r2SCAN+SOC gives In substituting for Ge (site 1 of 2) in Pd₂Ge (space group P31m, no. 157) (1 of 9 replaced) an electronic DOS in a window of about ±0.4 eV centered on the Fermi energy of 0.266 states/eV per atom.